Computed values

crystal & symmetry & theory & formation energy from the elements [eV atom⁻¹] \\
\hline
TiRu2Al5 & Pmmm & r2SCAN & -0.5 \\
Cs$_{3}$ScF$_{6}$ & Fm-3m, #225 & r2SCAN & -3.5 \\